Calculated properties

Crystal & Symmetry & Case & Theory & Surface energy [J/m²] \\
\hline
SrBi$_{2}$O$_{6}$ & P$\bar{3}$1m & (2$\bar{1}$$\bar{1}$1)-oriented surface & r2SCAN meta-GGA & 0.82 \\
Cs$_{2}$MgHfO$_{4}$ & I$\bar{4}$ & (112)-oriented surface & r2SCAN meta-GGA & 0.59 \\
Ni11BeGe4 & I41/amd & (112) surface, no spin & r2SCAN meta-GGA & 1.62 \\
Bi6UO12 & R-3 & (14-50) surface & r2SCAN meta-GGA & 0.29 \\